First-principles data

Crystal; Space group; Case; Theory; Excess volume per unit fault area, ΔV/A [Å]; −eΔφ across the fault, going toward the cation face (φ = electrostatic potential) [eV]
silicon carbide (SiC); P6_3mc; single Shockley stacking fault (4,2) on (0001), 6H polytype, Zhdanov notation read towards the Si face, 3% tensile strain normal to the plane, work against the constant normal stress included; r2SCAN; 0.00; 0.000